Zn_Al near the a-Al2O3/a-InGaZnO4 interface, 0.4 Å from interface 2 in a-Al2O3, coordinated by 4 O by r2SCAN (remark: one site in one model; a metastable level in HSE06; the glass itself may hold the carrier; not converged with the cell's size; the same calculation in HSE06 missed its lab check) -> transition level above valence band of amorphous InGaZnO4 (0/-1) 0.47 eV
an O vacancy with added SH near the interface of amorphous SiO2 on amorphous InGaZnO4, 1.3 Å into the amorphous InGaZnO4 from interface 1 by TASK (remark: one site in one model; one charge is only metastable; the glass itself may hold the carrier; the passivant doesn't stay bonded at the defect; includes a wider rearrangement of the stack; an unsure charge correction; the same calculation in HSE06 missed its lab check) -> transition level above valence band of amorphous InGaZnO4 (+6/+5) -0.34 eV
Ga_Hf near the a-HfO2/a-InGaZnO4 interface, 2.0 Å from interface 2 in a-HfO2, coordinated by 6 O by HSE06 (remark: one site in one model; involves a charge at which the stack's own anions bond to each other; not converged with the cell's size; this method missed its lab check) -> transition level above valence band of amorphous InGaZnO4 (+1/-1) 1.55 eV, transition level below conduction band of amorphous InGaZnO4 (+1/-1) 1.07 eV, transition level above valence band of amorphous HfO2 (+1/-1) 1.08 eV, transition level below conduction band of amorphous HfO2 (+1/-1) 4.48 eV